DFT results

| Formula | Case | Theory | Remark | Gas-phase electronic part of the Gibbs energy barrier at 25 °C [kJ/mol] | Continuum solvation part of the Gibbs energy barrier at 25 °C [kJ/mol] | Zero-point part of the Gibbs energy barrier at 25 °C [kJ/mol] | Thermal enthalpy part of the Gibbs energy barrier at 25 °C [kJ/mol] | Entropic (-TΔS) part of the Gibbs energy barrier at 25 °C [kJ/mol] |
|---|---|---|---|---|---|---|---|---|
| the aqueous cleavage of the Si-Si bond of Si(OSiH3)(SiH3)2-SiH3 (a cluster model of silicon under its native oxide) by OH⁻ | 3 further explicit waters, etchant at 1 mol/L, associative path | ωB97M-V/SMD//B3LYP-D4 | this method missed its lab check; rough, as its top isn't a saddle | -41.6 | 15.9 | 8.6 | 1.3 | 50.7 |